- bare wurtzite ZnO(10-10), surface Zn atom (bonded to 3 O, and to I of the adsorbate; level with the adsorbate-free surface's top heavy atom) beside reacted SiH2I2 (split into H2ISi (on O and Zn) and I (on Zn)), coverage 0.75 per nm²: r²SCAN+rVV10 (remark: other products may be lower) shortest Zn–O bond length 1.89 angstrom, longest Zn–O bond length 2.00 angstrom, d(Zn–I_ads) 2.82 angstrom
- amorphous In-Ga-Zn oxide (In:Ga:Zn = 3:2:1), Ga atom (bonded to 4 O; 2.66 Å from the defect) at interstitial H (charge -1; as a hydroxyl; nearest metals Zn at 2.4 Å, Ga at 2.4 Å, Ga at 2.5 Å, Ga at 2.7 Å and In at 2.9 Å): r²SCAN (remark: such values missed their lab check; a learned potential made the glass; metals trap two of the electrons, and in HSE06 such forms are almost never as stable as charge +1; includes a lasting rearrangement of the glass) gallium-71 quadrupolar coupling C_Q 19.8 MHz, quadrupolar asymmetry 0.80
- amorphous indium-gallium oxide (3:1 In:Ga), O atom (bonded to 1 In and 2 Ga; 3.60 Å from the defect) at an O vacancy (charge +2; the missing O was bonded to 2 In and 2 Ga; nearest metals Ga at 2.0 Å, Ga at 2.1 Å, In at 2.6 Å, In at 2.7 Å and In at 3.6 Å): r²SCAN (remark: not checked against measurements; a learned potential made the glass; without the cell's charged background, about 0.2 eV higher per unit of positive charge; with the core hole its sign may differ) O 1s XPS binding energy shift (initial-state approximation) referenced to the mean of all O sites in the defect-free film 0.03 eV, change in the atom's initial-state O 1s binding energy on introducing the defect -0.40 eV
- α-cristobalite SiO2(101) with 4.9 single silanols per nm², reaction O-VOCl2* + NH3 → O-VOCl(NH2)* + HCl (co-reactant's ligand exchange; following O-H* + VOCl3 → O-VOCl2* + HCl; the grafted V is bonded to one O of the surface), 1.63 nm² cell: HSE06-D3(BJ)//r²SCAN+rVV10 (remark: not checked against measurements) adsorption energy before reaction (negative if bound) -0.88 eV, net reaction energy including product desorption, from separated reactants to separated products 0.50 eV, E(separated products, best site found) − E(separated reactants) 0.35 eV, product-complex energy relative to the separated reactants (products adsorbed, not yet desorbed) -0.01 eV, E_des (product) 0.51 eV
- InAlP2 (P-4m2), B on Al's site: r²SCAN shortest B–P separation, defect charge 0 2.08 angstrom, B off-site displacement, q = 0 0.00 angstrom
- amorphous In-Ga-Zn oxide (In:Ga:Zn = 1:4:1), Ga atom (neighbours O at 1.84, 1.94, 2.00 and 2.06 Å; H at 1.57 Å; nearest metal Ga at 2.92 Å; 1.57 Å from the defect) at an O vacancy with one H 2.3 Å away (charge 0; as H on metal; the missing O was bonded to 1 In and 2 Ga; the metals nearest to the vacant site are Ga at 1.7 Å, Ga at 2.0 Å, In at 2.2 Å, Zn at 3.1 Å and Ga at 3.2 Å): HSE06 on r²SCAN geometries (remark: not checked against measurements; a learned potential made the glass; this method's Ga and In couplings were 30 to 70% too small in two measured radicals; the isotropic part lacks core polarization; this form is never the stable one in HSE06) Ga-69 isotropic HFCC -89.0 MHz, ⁶⁹Ga hyperfine tensor eigenvalue closest to zero -73.0 MHz, principal ⁶⁹Ga hyperfine coupling constant of intermediate magnitude -96.0 MHz, ⁶⁹Ga hyperfine tensor eigenvalue of greatest magnitude -99.0 MHz
- antipolar orthorhombic (Pbca) Hf0.5Zr0.5O2 with Al on 3.12% of the cation sites, Gd on 3.12% of the cation sites and compensating vacancies on 1.56% of the O sites, stress-free, one quasi-random Hf15Zr15AlGdO63 cell: r²SCAN+rVV10 (remark: not checked against measurements) ΔE relative to the polar Pca2_1 phase -18.0 meV per formula unit
- monoclinic zirconia, defect pair of C incorporated on the O sublattice and Ta incorporated on the Zr sublattice, energetically preferred configuration in each charge state: DD-r²SCAN (remark: not checked against measurements) Ω_rel for q = -1 with E_F at the valence-band maximum 3.1 Å3, charge-state -1 relaxation volume, Fermi level pinned to the conduction band edge 2.8 Å3, ∂E^f/∂ε_biax, (001) plane, tensile ε > 0, q = -1, E_F = VBM -11 meV/%, ∂E_form/∂ε for [100] uniaxial loading with free lateral relaxation, tensile strain positive, charge -1, Fermi energy at the VBM -57 meV/%
- gaseous PHF, name: fluorohydridophosphorus: G0W0@ωB97X-D3(BJ)//ωB97X-D3(BJ) (remark: not checked against measurements) electron binding energy of occupied level 1, numbered downward from the highest with degenerate levels taken together 9.5 eV, electron binding energy of occupied level 2, numbered downward from the highest with degenerate levels taken together 11.4 eV, electron binding energy of occupied level 3, numbered downward from the highest with degenerate levels taken together 11.9 eV, electron binding energy of occupied level 4, numbered downward from the highest with degenerate levels taken together 16.1 eV, electron binding energy of occupied level 5, numbered downward from the highest with degenerate levels taken together 16.1 eV, electron binding energy of occupied level 6, numbered downward from the highest with degenerate levels taken together 16.8 eV
- chromium interstitial in hydrogenated silicon nitride glass (SiN:H), 20 at.% hydrogen, mean over the most stable site of each cell: r²SCAN (remark: not checked against measurements; the glass is a bond-switching model; the guest binds to a flaw of the glass in some cells; inside a band) triple donor level (+3/+2) above E_v -0.19 eV
- c-boron nitride, defect pair of O incorporated on the N sublattice and S incorporated on the N sublattice, charge +1, spin 1/2, about Cs symmetry, nucleus: B with 4 N at 1.55 to 1.58 Å, 2.3 Å from the atom with the most spin, mean of 2 alike: HSE06 (remark: this charge is never the stable one; in a test radical the isotropic part was over 25% off the all-electron value) ¹¹B isotropic HFCC 13.4 MHz, ¹¹B anisotropic hyperfine constant b (A∥ = a + 2b) -0.96 MHz
- wurtzite aluminum nitride, defect pair of a N interstitial and a N interstitial, charge +1, spin 1/2, about C1 symmetry, nucleus: N with 1 N at 1.40 Å and 3 Al at 1.88 to 1.93 Å, 1.4 Å from the atom with the most spin: HSE06 a_iso(¹⁴N) 0.10 MHz, nitrogen-14 anisotropic hyperfine parameter (A∥ − a)/2 3.55 MHz, e²Qq/h (¹⁴N) 5.10 MHz, η_EFG 0.06, local spin population from Voronoi analysis 0.054 electrons, p-projected spin magnetization within the atom's PAW sphere 0.031 electrons
- copper (Fm-3m), periodically ordered alloy containing 1 Be_Cu per 16 Cu lattice sites, Cu15Be (neutral, Im-3m), loaded in tension along [110] with the transverse and shear stresses relaxed: PBEsol true stress at 1% tensile strain 1.42 GPa, true stress at 2.5% tensile strain 2.96 GPa, true stress at 5% tensile strain 4.73 GPa, true stress at 6.2% tensile strain 4.91 GPa, true stress at 7.5% tensile strain 4.84 GPa, true stress at 10% tensile strain 3.54 GPa
- amorphous multicomponent oxide with In, Ga and Zn cations in a mole ratio of 2:1:3, Zn atom (neighbours O at 1.89, 1.93, 2.10 and 2.12 Å; nearest metal Zn at 2.89 Å; 2.23 Å from the defect) at an O vacancy holding one H (charge 0; as H on metal; the missing O was bonded to 1 In and 2 Zn; nearest metals Zn at 1.9 Å, In at 2.2 Å, Zn at 2.2 Å, In at 2.8 Å and Zn at 3.1 Å): LAK on r²SCAN geometries (remark: a learned potential made the glass; it may ionize in a larger cell; this form is never the stable one in HSE06) integrated s spin density within the atom's PAW sphere 0.002 electrons, p-projected spin density integrated over the atomic PAW sphere 0.017 electrons, d-orbital spin population in the atom's PAW sphere 0.021 electrons
- polar orthorhombic HfO2 (space group 29) with cation-site Gd at 12.5% and compensating O vacancies on 3.12% of the O sublattice, on a (001) polar-phase template at -2% epitaxial strain, in its own energetically favored orientation, one Hf28Gd4O62 quasirandom configuration: HSE06 on r²SCAN+rVV10 geometries (remark: not checked against measurements) relative energy (polar Pca2_1 film = 0) -31.9 meV per formula unit
- the reaction SiBr2I2* → SiBr2I* + I* on Si-terminated ZrSi2(021) (axes c < a < b): optB88-vdW//rev-vdW-DF2 (remark: the same calculation in rev-vdW-DF2 missed its lab check) activation energy (E_a) relative to the adsorbed reactant state 0.00 eV, saddle-point energy with respect to the gaseous reactant -0.97 eV